DFT results

According to HSE06, tetragonal Ba-Pt-Cu-Sn compound Ba2Pt3CuSn4 [P-4m2] (+4.5% uniaxial strain along [001]) has a theoretical E_g of 0.00 eV.

According to HSE06, tetragonal Mo5Ge3 (molybdenum germanide) [I4/mcm] (-2.25% uniaxial strain along [110], other dimensions held) has a theoretical E_g of 0.00 eV. In the lab, unstrained Mo5Ge3 (I4/mcm) shows a band gap of 0 eV (metallic, no gap).

According to GW (G₀W₀@r²SCAN), triclinic C4H12I4N2 [P-1] (at 3 GPa) has a theoretical E_g of 3.53 eV.

At the LDA level, Heusler Co2FeIn [Fm-3m] shows a theoretical E_g of 0.00 eV.

According to PBEsol, CdGeAs2 [I-42d] (on the lattice of CdGeP2) has a theoretical E_g of 0.36 eV. When unstrained CdGeAs2 (chalcopyrite, I-42d) is measured, the band gap is 0.53 eV (298 K).

At the r2SCAN level, tetragonal MgCdHg2Te4 (magnesium cadmium mercury telluride) [P4mm] shows a theoretical E_g of 0.00 eV.

According to HSE12s, triclinic C4N5S3 [P-1] (at 1 GPa) has a theoretical E_g of 0.00 eV.

According to HSE06, triclinic Pb2Sn4Zn2SeS7 [P1] has a theoretical E_g of 1.59 eV.

At the SCAN+rVV10 level, orthorhombic Ni-Ir compound NiIr5 [Cmmm] (-1% biaxial strain in the (001) plane) shows a theoretical E_g of 0.00 eV.

According to HSE06, monoclinic LiSc2NbO6 (lithium scandium niobium oxide) [P21/c] has a theoretical E_g of 5.04 eV.

At the SOGGA level, orthorhombic Ag-Cu-Ir compound Ag2Cu4Ir [Imm2] shows a theoretical E_g of 0.00 eV.

At the HISS level, tetragonal Ti-Cu-Ni compound Ti4CuNi [P4/mmm] (at 8 GPa) shows a theoretical E_g of 0.00 eV.

According to HSE06, cubic Pd-Cd compound Pd7Cd [Fm-3m] (+1.2% biaxial strain in the (110) plane) has a theoretical E_g of 0.00 eV.

According to M05-2X, orthorhombic NaKMg2BiSb [Aem2] has a theoretical E_g of 3.10 eV.

At the GW (G₀W₀@LDA) level, tetragonal calcium dicarbide [I4/mmm] (+4.5% biaxial strain in the (001) plane) shows a theoretical E_g of 3.57 eV.

According to HISS, N-diniobium pentoxide has a theoretical E_g of 3.80 eV. In the lab, Nb2O5 (amorphous) shows a band gap of 3.4 eV.

According to EV93, tetragonal SnPb9Si2 (tin lead silicide) [P-4m2] has a theoretical E_g of 0.00 eV.

According to r²SCAN+rVV10, a sheet of HfSSe (on the lattice of TaSSe) has a theoretical E_g of 0.66 eV.

According to TPSS, Cs2SnO2 [P-1] (on the lattice of Cs2PbO2) has a theoretical E_g of 1.64 eV.

At the HSE06@PBE level, pyrochlore sodium metatantalate shows a theoretical E_g of 4.26 eV. In experiments on NaTaO3 (perovskite, Pnma), the band gap is 4.0 eV (approximate).

According to PBEsol, orthorhombic Sr2HgAsSb [Cmc21] (+1% biaxial strain in the (001) plane) has a theoretical E_g of 0.00 eV.

At the HSE06 level, trigonal Cd2Hg2STe3 [P3m1] (-0.5% biaxial strain in the (0001) plane) shows a theoretical E_g of 0.21 eV.

According to HSE06, γ-Na2UF6 has a theoretical E_g of 3.51 eV.

According to HSE06, YB6 [Pm-3m] (+3% uniaxial strain along [111], other dimensions held) has a theoretical E_g of 0.00 eV.